First-principles data

r²SCAN run on BaAg2TiSSe3 [#8] finished: mean Ti-site bond distance (CN = 4) = 2.368 Å